{"compound": "breaking of the Si-Ge bond in a cluster model of SiGe, Si(OH)3-GeH3, by HF with H3O⁺ participation in the aqueous phase", "system": "associative reaction path, 1 M etchant as a preformed complex, 3 added explicit waters", "method": "ωB97M-V/C-PCM//B3LYP-D4", "remark": "this method missed its lab check; in ωB97M-V/SMD it lies below a neighboring minimum, so is no barrier from that side", "Gibbs energy ΔG of transition state 3 (involving 2 hydrogen transfers) at 25 °C referenced to the reactants at infinite separation [kJ/mol]": 78.3}
{"compound": "bond-breaking attack by aqueous HF, with HCl present, on the Si–O bond of the low-k SiOCH model cluster Si(CH3)2(OH)–OSiH3", "system": "associative reaction path, 1 M etchant as a preformed complex, 3 added explicit waters", "method": "ωB97M-V/SMD//B3LYP-D4", "remark": "this method missed its lab check; in ωB97M-V/SMD it lies below a neighboring minimum, so is no barrier from that side", "ΔG(isolated reactants → TS3) at 25 °C with Si-O bond breaking and H transfer in TS3 [kJ/mol]": 48.2}
{"compound": "aqueous-phase rupture of the Ge–H bond of GeH3-H by the OH⁻ anion, with the N(CH3)4⁺ cation", "system": "associative reaction path, 1 M etchant as a preformed complex, 3 added explicit waters", "method": "LC-ωPBE-D3(BJ)/SMD//B3LYP-D4", "remark": "this method missed its lab check; a structure keeps a stray imaginary mode", "ΔG(separated reactants → H-transfer TS3) at 25 °C [kJ/mol]": 115.0}
{"compound": "the aqueous cleavage of the Si-N bond of Si(OSiH3)2(NH2)-NHSiH3 (a cluster model of silicon oxynitride) by water (helped by NH3)", "system": "3 further explicit waters, etchant at 1 mol/L, associative path", "method": "PBE0-D3(BJ)/SMD//B3LYP-D4", "remark": "this method missed its lab check; in ωB97M-V/SMD it lies below a neighboring minimum, so is no barrier from that side", "ΔG(separated reactants → H-transfer TS3) at 25 °C [kJ/mol]": 4.8}
{"compound": "the aqueous cleavage of the Si-Si bond of Si(OH)3-SiF3 (a cluster model of silicon) by HF", "system": "3 further explicit waters, etchant at 1 mol/L, associative path", "method": "LC-ωPBE-D3(BJ)/SMD//B3LYP-D4", "remark": "this method missed its lab check; in ωB97M-V/SMD it lies below a neighboring minimum, so is no barrier from that side", "ΔG(separated reactants → H-transfer TS3) at 25 °C [kJ/mol]": 13.0}
{"compound": "water-induced Si–O bond scission in aqueous Si(OSiH3)F2-OSiH3 (a molecular model of SiO2)", "system": "neat H₂O, associative path, 2 added explicit H₂O", "method": "ωB97M-V/C-PCM//B3LYP-D4", "remark": "this method missed its lab check; in ωB97M-V/SMD it lies below a neighboring minimum, so is no barrier from that side", "ΔG(separated reactants → H-transfer TS3) at 25 °C [kJ/mol]": 50.6, "Gibbs free energy change at 25 °C on going from the separated reactants to transition state 4 (breaking of the Si-O bond) [kJ/mol]": 46.1}
{"compound": "the aqueous cleavage of the Si-O bond of Si(OSiH3)F2-OSiH3 (a cluster model of SiO2) by HF", "system": "2 further explicit waters, etchant at 1 mol/L, associative path", "method": "ωB97M-V/C-PCM//B3LYP-D4", "remark": "this method missed its lab check", "ΔG(TS3, Si–O cleavage) vs. separated reactants at 25 °C [kJ/mol]": 45.3, "G_rel of the product complex (25 °C, reference: infinitely separated reactants) [kJ/mol]": 35.4}
{"compound": "hydrolytic cleavage of the silicon–carbon bond of the low-k organosilicate model compound Si(OH)3-CH3 by H3O⁺ in aqueous acid", "system": "dissociative reaction path, 1 M etchant, 4 added explicit waters", "method": "DLPNO-CCSD(T)/CBS//B3LYP-D4 plus ωB97M-V/SMD solvation", "remark": "this method missed its lab check; no saddle was found, so a constrained structure stands in for it; probably too high, as the hydronium must stay beside the bond", "Gibbs free energy at 25 °C of the 3rd activated complex (Si-O bond making plus 2 hydrogen transfers) minus that of the isolated reactants [kJ/mol]": 148.6}